DFT results

DFT-r2SCAN predicts that a neutral zirconium self-interstitial (Zr_{i}) in Zr3Pd4Sb4 (space group P1) (33-atom cell) has a maximum change in position of a host atom of 0.157 Å.

DFT-PBEsol gives BaRhIrSn2 (space group P4/nmm) a V/N of 23 Å3/atom.

AM05 gives neutral arsenic on the aluminum site (As_{Al}) (site 7 of 7) in Al7P4As2Sb (space group R3m) (56-atom cell) a theoretical energy gap between occupied and unoccupied states of 0.055 eV.

DFT-r2SCAN predicts that HfZrO (space group P2/m) has an aggregate shear-wave velocity V_S of 3.303 km/s and a θ_D from the mean sound velocity of 436.7 K.

DD-r2SCANH predicts that a copper-on-silicon substitution (Cu_{Si}) in ilmenite-type zinc metasilicate (1 in 8) (remark: doubtful: the run may have ended in a false, metastable or unconverged electronic or spin state) has a theoretical maximum gap around the Fermi energy of 3.058 eV and a theoretical energy gap between occupied and unoccupied states of 0.000 eV.

DFT-HSE06 predicts that H substituting for O (site 1 of 2) in hexagonal BaTiO3 (space group P63/mmc) (1 in 18) (remark: doubtful) has a net spin magnetization integrated over the cell of 0.500 μ_B and a largest local spin magnetic moment μ_spin of 0.140 μ_B.

rigid-ion Morse (force field) gives TiSiO4 (titanium orthosilicate) (space group P6_3mc) (remark: doubtful: the cell and its end members may not have kept one structure) an E_mix (ref. SiO2 and TiO2, both P63/mmc) of 11.76 meV atom⁻¹.

DFT-PBEsol gives a (010)-oriented URuB4 surface (space group Cmmm) (4.7 Å film) a surface energy γ of 3.2 J/m².

OFR2 gives the neutral lithium vacancy (V_{Li}) in LiH2AsOF6 (space group Imma) (44-atom cell) a net spin magnetization integrated over the cell of 0.918 μ_B.

DFT-r2SCAN gives Hf3ZrO (space group R-3m) an a of 6.377 Å and a c lattice constant of 7.807 Å.

r2SCAN+D3(BJ)-ATM predicts that the (11-20) surface plane of KPF6 (potassium hexafluorophosphate) (space group R-3) (3.7 Å film) has a surface energy γ of 0.2 J/m².

DFT-PBEsol gives a (11-20)-oriented SrIrZnSn surface (space group R3m) (4.4 Å film) a work function of 3.3 eV.

OFR2 gives ZrTi6Sn2Si2 (space group R3m) a V/N of 17 Å3/atom.

DFT-HSE06 gives a (110)-oriented TiTa2C2 surface (space group C2/c) (13.3 Å film) a density of states within about 0.2 eV of the Fermi energy of 0.325 states/eV per atom.

DFT (LDA) gives CaZrIr2Al (space group I-4m2) a density of states within about 0.2 eV of the Fermi energy of 0.504 states/eV per atom.

DFT-PBEsol predicts that a chlorine-on-oxygen substitution (Cl_{O}) (5-fold site) in GdFeO3-type YVO3 (1 in 24) has a substitution energy E_sub of 4.3 eV.